Simulation summary

r²SCAN run on Na3TmBi2S6 [C2/m] finished: first-neighbor distance r(Tm–S) = 2.73 angstrom, first-neighbor distance r(Bi–S) = 2.82 angstrom, first-neighbor distance r(Na–S) = 2.89 angstrom
r²SCAN run on VRh5Zn2 [I4/mmm] finished: first-neighbor distance r(Rh–Zn) = 2.62 angstrom, nearest-neighbour Rh–Rh distance = 2.63 angstrom, first-neighbor distance r(V–Rh) = 2.63 angstrom
r²SCAN run on Sr3Th2UN6 [C2/m] finished: first-neighbor distance r(U–N) = 2.33 angstrom, first-neighbor distance r(Th–N) = 2.50 angstrom, first-neighbor distance r(Sr–N) = 2.71 angstrom
r²SCAN+U run on MnPuF6 [Fm-3m] finished: first-neighbor distance r(Mn–F) = 2.07 angstrom, first-neighbor distance r(Pu–F) = 2.16 angstrom
r²SCAN+rVV10 run on CsPbPuCl6 [P1] finished: first-neighbor distance r(Pu–Cl) = 2.70 angstrom, first-neighbor distance r(Pb–Cl) = 2.82 angstrom, first-neighbor distance r(Cs–Cl) = 3.35 angstrom
r²SCAN+U run on SrFeO2Br [C2/m] finished: first-neighbor distance r(Fe–O) = 1.90 angstrom, first-neighbor distance r(Sr–O) = 2.41 angstrom, first-neighbor distance r(Sr–Br) = 3.07 angstrom
r²SCAN+rVV10 run on Rb3Bi2NpS6 [C2/m] finished: first-neighbor distance r(Np–S) = 2.84 angstrom, first-neighbor distance r(Bi–S) = 2.85 angstrom, first-neighbor distance r(Rb–S) = 3.30 angstrom
r²SCAN run on Y2AuAl2 [C2/m] finished: first-neighbor distance r(Au–Al) = 2.59 angstrom, first-neighbor distance r(Y–Au) = 3.07 angstrom, first-neighbor distance r(Y–Al) = 3.11 angstrom
r²SCAN run on NbMo [P4/nmm] finished: first-neighbor distance r(Nb–Mo) = 2.76 angstrom, nearest-neighbour Mo–Mo distance = 2.77 angstrom
r²SCAN run on Ni12Al3Sn [P4/mmm] finished: nearest-neighbour Ni–Ni distance = 2.48 angstrom, first-neighbor distance r(Ni–Al) = 2.49 angstrom, first-neighbor distance r(Ni–Sn) = 2.53 angstrom
r²SCAN+rVV10 run on K3Sm2ErSe6 [C2/m] finished: first-neighbor distance r(Er–Se) = 2.86 angstrom, first-neighbor distance r(Sm–Se) = 2.93 angstrom, first-neighbor distance r(K–Se) = 3.26 angstrom
r²SCAN run on Na2TiPoO6 [R3] finished: first-neighbor distance r(Ti–O) = 1.91 angstrom, first-neighbor distance r(Po–O) = 2.02 angstrom, first-neighbor distance r(Na–O) = 2.32 angstrom